Simulation summary

1. gaseous TiF(NH3), name: amminefluorotitanium: B2GP-PLYP-D3(BJ)//ωB97X-D3(BJ) (remark: not checked against measurements; a ground state's spin is unsure) vertical ionization energy 5.80 eV, adiabatic ionization energy 5.71 eV
2. amorphous InGaZnO4, O atom (bonded to 1 In, 1 Ga and 2 Zn; 3.43 Å from the defect) at an O vacancy (charge 0; the missing O was bonded to 2 Ga and 1 Zn; nearest metals Ga at 2.3 Å, Zn at 2.7 Å, Ga at 3.1 Å, Ga at 3.2 Å and Zn at 3.5 Å): r²SCAN (remark: such values missed their lab check; a learned potential made the glass; includes a lasting rearrangement of the glass) quadrupole coupling C_Q of ¹⁷O 2.97 MHz, field-gradient asymmetry η 0.29
3. amorphous SiO2 film surface with an areal OH density of 4.1/nm², reaction O-H* + AlCl3 → O-AlCl2* + HCl, surface cell area 1.45 nm²: ωB97M-V//r2SCAN+rVV10 (remark: r2SCAN+rVV10 missed its lab check on barriers; one patch of a glass that a learned potential made; the adsorbed and transition states count from slightly different forms of the surface; the slab has a lower form) activation barrier (from the adsorbed state) 0.75 eV
4. clean m-HfO2(-111), F atom (in F3Si; bonded to Si; one of 2 alike) of reacted SiF4 (split into F3Si (on Hf and O) and F (on Hf)), coverage 0.76 × 10¹⁴ cm⁻²: r2SCAN ΔSCF on r2SCAN+rVV10 geometries (remark: its lab check passed, but had no case like this; other products may be lower) core-level F 1s binding energy (from the vacuum level of the adsorbate-free surface, calibrated to one measured line) 692.73 eV
5. amorphous 1:2:1 indium-gallium-zinc oxide, O atom (bonded to 1 In, 1 Ga and 2 Zn at 1.89 to 2.15 Å), defect-free quenched configuration #2: r²SCAN (remark: such values missed their lab check; a learned potential made the glass) quadrupole coupling C_Q of ¹⁷O -3.21 MHz, field-gradient asymmetry η 0.09
6. CH2CHCHCH2O on Rh(111): optB88-vdW//rev-vdW-DF2 (remark: the same calculation in rev-vdW-DF2 missed its lab check) formation energy (against CH4(g), H2O(g) and H2(g)) 3.22 eV
7. chlorine-terminated silicon (100)-(2×1) with singly capped dimer atoms and 3.4 × 10¹⁴ cm⁻² of fluorine in place of chlorine, recoil ejection of SiF from the surface, T = 0 K, supercell area 1.18 nm², one trajectory following a 8.091 eV outward normal recoil of the whole SiF species, with its Si atom 1.93 Å deeper than the topmost atom and 3 Si–Si bonds to the surface: r2SCAN molecular dynamics magnetic moment within the SiF's atomic spheres (at 9.19 fs) 0.00 μB, magnetic moment within the SiF's atomic spheres (at 19.33 fs) 0.00 μB, magnetic moment within the SiF's atomic spheres (at 31.72 fs) 0.16 μB, magnetic moment within the SiF's atomic spheres (at 47.55 fs) 0.09 μB, magnetic moment within the SiF's atomic spheres (at 66.97 fs) 0.08 μB, magnetic moment within the SiF's atomic spheres (at 85.9 fs) 0.00 μB
8. amorphous-phase Ga2O3, O atom (bonded to 3 Ga; 3.03 Å from the defect) at an O vacancy holding one H (charge +1; as H on metal; the missing O was bonded to 3 Ga; nearest metals Ga at 1.7 Å, Ga at 2.5 Å, Ga at 2.6 Å, Ga at 3.6 Å and Ga at 3.6 Å): LAK on r2SCAN geometries (remark: such values missed their lab check; a learned potential made the glass; includes a lasting rearrangement of the glass) quadrupole coupling C_Q of ¹⁷O 5.12 MHz
9. MoCl5(a) + AlH3(a) → AlH3Cl(a) + MoCl4(a) on a Mo(110) surface: RPBE//rev-vdW-DF2 (remark: this method puts whole depositions too far uphill; a bond is so stretched that an adsorbate may be little more than its pieces) reaction energy (each species adsorbed separately) -1.10 eV
10. reactant-complex minimum on the gas-phase potential energy surface for the addition WOF4 + NH3 → W(NH2)(OH)F4, singlet spin state: ωB97M-V//ωB97X-D3(BJ) (remark: not checked against measurements) enthalpy at 298 K relative to the separated reactants -69.1 kJ/mol
11. HfO2 (polar orthorhombic, No. 29) doped with Al and Ta on 6.25% and 6.25% of the cation sites respectively, ε_biax = -2%, (001) film, one Hf28Al2Ta2O64 SQS, monodomain, axes: 1 long, 3 along P (P = 0 in fluorite): r2SCAN+rVV10 (remark: not checked against measurements) piezoelectric constant e33 -0.83 C/m², piezoelectric constant e31 -1.28 C/m², piezoelectric constant e32 -1.55 C/m², piezoelectric constant e15 -0.18 C/m², piezoelectric constant e24 0.66 C/m²
12. clean W(110), reaction [C4H12NSi]* + Mo(NtBu)2(NMe2)2 → NMe2* + [C4H12NSi]Mo(NtBu)2(NMe2)* (Mo(NtBu)2(NMe2)2 = bis(tert-butylimido)bis(dimethylamido)molybdenum) at a full inhibitor layer of bis(dimethylamino)dimethylsilane (bound by SiMe2(NMe2)2 → SiC4H12N* + C2H6N*; 1.3 per nm²), surface cell area 1.48 nm²: rev-vdW-DF2//r2SCAN+rVV10 (remark: not checked against measurements) reaction energy (from the separated reactants to the adsorbed products) 0.53 eV